DFT results

formula, space group, system, experiment, theory, remark, result
Li₇Pb₂, Cmmm, +1.5% [100] uniaxial strain, -, revPBE, -, DOS near EF (about ±0.4 eV) 0.204 states/eV per atom
HfNbIr₂O₈, C2/m, +2% [001] uniaxial strain, -, SCAN, -, DOS near EF (about ±0.4 eV) 0.273 states/eV per atom
CoPt₃Si₈, Cmmm, +1.5% [001] uniaxial strain, -, GGA-PBE, -, DOS near EF (about ±0.4 eV) 0.203 states/eV per atom; uniaxial normal stress (compression negative) 1.806 GPa
Ti₈CN₇, Cmmm, +3% biaxial (001) strain at constant perpendicular cell length, -, GGA-PBEsol, -, DOS near EF (about ±0.4 eV) 0.423 states/eV per atom
CaMg, Imma, -, -, GGA-PBE, -, DOS near EF (about ±0.4 eV) 0.900 states/eV per atom; ΔE relative to the R-3m configuration -39.95 meV atom⁻¹
CoWP, Pnma, at 12 gigapascals, -, r²SCAN, -, DOS near EF (about ±0.4 eV) 0.538 states/eV per atom
HfZrRe₂Si₂, Amm2, -1.5% [100] uniaxial strain, -, GGA-PBEsol, -, DOS near EF (about ±0.4 eV) 0.254 states/eV per atom
W₂Mo₂SeTe₇, Pm, biaxially strained by -2% in the (001) plane, -, PBE+D3(BJ), -, DOS near EF (about ±0.4 eV) 0.314 states/eV per atom; ΔE vs. the undeformed cell 8.021 meV atom⁻¹; average in-plane stress (tensile positive) -2.875 GPa
MnTe, Cmcm, +1.2% uniaxial strain along [010], "unstrained MnTe (NiAs type, P63/mmc): ordered moment = 5 μB (for Mn)", GGA-PBEsol, -, DOS near EF (about ±0.4 eV) 0.694 states/eV per atom; largest single-site spin moment (m_max) 3.396 Bohr magnetons; ΔE vs. the undeformed cell 0.485 meV atom⁻¹; uniaxial normal stress (compression negative) 0.837 GPa
CaFe₂S₄, I4₁/amd, at 9 gigapascals, -, GGA-PBE, "doubtful: the average over energy may be far from the value at the Fermi level itself, and can even change the other way", DOS near EF (about ±0.4 eV) 0.516 states/eV per atom
CoZnS₂, Cm, -, -, GGA-PBEsol, doubtful, DOS near EF (about ±0.4 eV) 0.585 states/eV per atom
ZrWMo₂S₈, Pmm2, +2% [100] uniaxial strain, -, PBE+D3(BJ), "doubtful: the average over energy may be far from the value at the Fermi level itself, and can even change the other way", DOS near EF (about ±0.4 eV) 0.305 states/eV per atom
Co4NiSi10, C2/m, "-3.6% uniaxial strain along [010], other dimensions held", -, GGA-PBE, -, DOS near EF (about ±0.4 eV) 0.276 states/eV per atom; ΔE vs. the undeformed cell 15.59 meV atom⁻¹; uniaxial normal stress (compression negative) -11.00 GPa
PtPd, Fd-3m, -, -, r²SCAN, doubtful, DOS near EF (about ±0.4 eV) 1.529 states/eV per atom
HfGe₂NbO₈, C222, +2.4% [010] uniaxial strain, -, GGA-PBE, -, DOS near EF (about ±0.4 eV) 0.228 states/eV per atom; ΔE vs. the undeformed cell 1.981 meV atom⁻¹; uniaxial normal stress (compression negative) 2.294 GPa
CoNiSi4, R-3m, -2.4% biaxial strain in the (0001) plane, -, GGA-PBE, -, DOS near EF (about ±0.4 eV) 0.210 states/eV per atom; ΔE vs. the undeformed cell 15.85 meV atom⁻¹; average in-plane stress (tensile positive) -8.157 GPa
CSi₅, P-3m1, -, -, GGA-PBEsol, -, DOS near EF (about ±0.4 eV) 0.140 states/eV per atom
Zr₄Al₂CN, P312, -, -, GGA-PBE, -, DOS near EF (about ±0.4 eV) 0.359 states/eV per atom
GaSb, Pa-3, -, -, PBE+D3(BJ), -, DOS near EF (about ±0.4 eV) 0.184 states/eV per atom; relative energy vs. the P4/mmm polymorph -164.8 meV atom⁻¹
Hf₃Ni₂Si₃, Cmcm, biaxially strained by -1% in the (001) plane, -, r²SCAN, -, DOS near EF (about ±0.4 eV) 0.452 states/eV per atom
Ga₇N₄As₃, R3m, -, -, DFT-LDA, -, DOS near EF (about ±0.4 eV) 0.123 states/eV per atom
W6Ir5Pt, Pmm2, at 2.5 GPa, -, r²SCAN, -, DOS near EF (about ±0.4 eV) 0.540 states/eV per atom
Ti₃Nb₃Al₂C₄, P-3m1, -, -, RPBE, -, DOS near EF (about ±0.4 eV) 0.319 states/eV per atom
Se₂MoO₉, Cmmm, -, -, GGA-PBE, doubtful, DOS near EF (about ±0.4 eV) 0.498 states/eV per atom